First-principles data

Br₄CaLiNa [Cm] / r2SCANh (remark: doubtful: it includes the strain energy of another functional's geometry) / ΔH_mix relative to Li₂CaBr₄ (C2/m) and Na₂CaBr₄ (C2/m): 12.70 meV atom⁻¹